Computed values

BeCd4S5 (space group I-4, tetragonal), pressure: 1 GPa
functional: DFT-r2SCAN
ε_s: 8.9

Tl2Se (space group P-3m1, trigonal), lattice parameters set to In2Se values
functional: DFT-PBEsol
remark: without LO-TO splitting
highest phonon wavenumber at q = 0 (without LO–TO splitting): 123 1/cm

Sc2In3Ga3N8 (space group P3m1, trigonal)
functional: DFT-PBEsol
formation energy: -0.60 eV atom⁻¹

CdBe3SeTe3 (space group Amm2)
functional: PBEsol+D3(BJ)
electron effective mass: 0.24 m_e

BaMgAl (space group I4/mmm, tetragonal), uniaxial strain ∥ [110]: -1%
functional: DFT-HSE06
min. optical phonon freq. at Γ (imag. as negative): 69.20 1/cm

δ-AuSn (space group P63/mmc, hexagonal), uniaxial strain ∥ [1-100]: +2%
functional: DFT-HSE06
remark: doubtful: the k-mesh, or the interpolation on it, may be too coarse; without LO-TO splitting
highest phonon wavenumber at q = 0 (without LO–TO splitting): 155 1/cm

Ca3SnTe4 (space group Pm-3m, cubic)
functional: PET-OMAD-S (machine-learned potential)
K_0: 42 GPa

AlBP2 (space group R3m), +2% uniaxial strain along [0001], other dimensions held
functional: r²SCANh
calculated band-gap energy: 1.23 eV